Simulation summary

crystal  case  theory  length of the defect's F-C bond [angstrom]  length of the defect's Mg-F bond [angstrom]  total spin moment m_spin [Bohr magnetons]
4H-silicon carbide  Mg–F complex (Mg_Si–Fᵢ), 4H polytype, charge state 0, point group Cs  r²SCAN  1.453  1.778  1